According to PBEsol ΔSCF on r2SCAN+rVV10 geometries, an O atom (in C7H9O2Si; bonded to C and Si) of the adsorbed product of the step O-SiPh(OMe)2* + H2O → O-SiPh(OH)(OMe)* + MeOH (earlier: SiPh(OMe)3 binds at O-H and loses OMe as MeOH) on amorphous SiO2 bearing 4.1 OH groups per square nanometer (coverage 0.69 per nm²) (remark: its lab check passed, but had no case like this; one small patch, and a learned potential made the glass; the surface is metastable, as it has a lower form; the product may have lower forms) has an O 1s binding energy (referenced to the vacuum level of the adsorbate-free surface, calibrated to one measured line) of 538.28 eV and a XPS chemical shift of O 1s from the substrate component of 0.12 eV.